| Crystal | Symmetry | System | Theory | WF [eV] |
|---|---|---|---|---|
| ordered Hf<sub>0.5</sub>Ti<sub>0.5</sub>Si (010) | P2<sub>1</sub>/m | film 9.3 angstroms in thickness | DFT (PBE) | 3.7 |